First-principles data

With DFT (r2SCAN), we obtain for CuNi3 in P63/mmc, hexagonal an average volume of nickel atoms by Bader partitioning of 10.8 Å^3 and an average volume of copper atoms by Bader partitioning of 10.6 Å^3.